First-principles data

We ran rev-vdW-DF2 on Ni_Te in free-standing monolayer 2H-MoTe2 and found that its equilibrium charge state at midgap is 0.00 e.

When H2O adsorbed on the hydroxylated bixbyite Y2O3 (111) surface (3.1 bridging OH nm⁻²) (coverage 0.52 per nm², reacted: split into OH (on Y) and H (on O), 1 O-H bond opened) is calculated with RPBE-D3//r2SCAN+rVV10 (remark: not checked against measurements; other products may be lower), the E_ads for reactive adsorption from the gas phase (negative if exothermic) is -0.84 eV.

When the reaction Si-Si + NH3 → Si-NH2 + H-Si of one molecule with one Si-Si bond in amorphous SiC:H dielectric whose H atomic fraction is 42% (represented by Si40C44H60) (at a representative 2.21 Å Si–Si bond, attacked Si coordinated by 1 H, 2 C and 1 Si, leaving Si by 3 C and 1 Si at 88°, 100° and 115° to the bond) is calculated with PBE0-D3(BJ) on r2SCAN+rVV10 geometries (remark: not checked against measurements; the glass is a bond-switching model), the relative energy ΔE of the reactant complex (free gas + empty glass = 0) is -0.06 eV.

We ran rev-vdW-DF2//r2SCAN+rVV10 on an inhibitor layer of benzenethiol (bound by PhSH + NH2* → C6H5S* + NH3) on amorphous Si3N4 with surface densities of 4.3 NH2 and 4.3 NH per nm² (lateral cell area: 1.16 nm²) (remark: r2SCAN+rVV10 missed its lab check on layers' densities and losses; one patch of a glass that a learned potential made; the slab has a lower form; this layer may not form) and found that its coverage-dependent reaction energy per added molecule (0 to 0.9 molecules per nm²) is -0.42 eV, its coverage-dependent reaction energy per added molecule (0.9 to 1.7 molecules per nm²) is -0.38 eV, its coverage-dependent reaction energy per added molecule (1.7 to 2.6 molecules per nm²) is -0.29 eV, its coverage-dependent reaction energy per added molecule (2.6 to 3.4 molecules per nm²) is 0.13 eV and its coverage-dependent reaction energy per added molecule (3.4 to 4.3 molecules per nm²) is 0.88 eV.

We ran scalar-relativistic PBE0 on a pair of neutral Ag and Cd atoms in vacuum (lowest-energy electronic solution found, head-on encounter, energy as ECM) (remark: not checked against measurements) and found that its turning-point distance for a collision energy of 1000 eV is 0.709 Å and its turning-point distance for a collision energy of 3000 eV is 0.512 Å.

We ran PBEsol on the (11-20) 180° domain wall in wurtzite ZnO (armchair polarity-inversion boundary at +1% biaxial strain across the c axis) (remark: not checked against measurements) and found that its γDW is 172.9 mJ/m², its domain-wall motion barrier per unit wall area is 114.1 mJ/m² and its polarization change across the domain wall is 162.2 μC cm⁻².

When an O atom (bonded to 1 In and 2 Ga at 1.82 to 2.10 Å) (the lower in coupling of 2 such) in amorphous InGaZnO4 of low density (4.75 g/cm³) (defect-free, quenched sample 4) is calculated with r2SCAN with semicore states (remark: such values missed their lab check; a learned potential made the glass), the C_Q(¹⁷O) is 3.93 MHz.

When interstitial O in wurtzite AlN (space group P63mc) (charge +1, 1 unpaired electron, no free-carrier scattering, 1e20 defects/cm³, averaged over directions) is calculated with PBEsol (partly with r2SCAN force constants) + T-matrix and Boltzmann transport (remark: the same calculation in r2SCAN missed its lab check on dopants that give free carriers; the defect's scattering is probably a little low; leaves out scattering by the defect's spin or reorientation), the suppression of the phonon thermal conductivity at room temperature is 50 % and the excess thermal resistivity at room temperature is 3.2 m K/kW.

We ran CCSD(T)//ωB97X-D3(BJ) on the gas-phase ion-pair formation e⁻ + SiMe2I → SiMeI⁺ + CH3⁻ + e⁻ (remark: not checked against measurements) and found that its reaction threshold energy from thermochemistry at 0 K is 10.62 eV.

When Mo((CH3)3CN)2(CH3NCH2)(N(CH3)2) adsorbed on Mo(110) is calculated with rev-vdW-DF2, the length of the longest C-C bond within the adsorbed species is 1.54 Å.

We ran ωB97M(2)//PBE0-D3(BJ) on the gas-phase reaction RhCp(CO)(py) → RhCp(CO) + pyridine (py: pyridine) (remark: not checked against measurements; a ground state's spin is unsure) and found that its reaction enthalpy for bond cleavage at 298 K is 163.0 kJ/mol.

When β-Ga2O3:Ta (C2/m) with [Ta] = 3.2×10²¹ cm⁻³ (8.33% of the Ga sites) (ordered neutral dopants, site CN = 6 (O neighbors), undoped-host lattice (r2SCAN), w/o SOC) is calculated with TASK on r2SCAN geometries (remark: the same calculation in HSE06 missed its lab check; dopant states pin the Fermi level, so the carrier count is an estimate), the Fermi level position with respect to the valence band edge (EF − Ev) is 5.391 eV, the energy upshift ΔE of the fundamental absorption edge is 1.343 eV, the conduction-electron optical mass m_opt is 0.493 m_e and the bare plasma energy is 1.88 eV.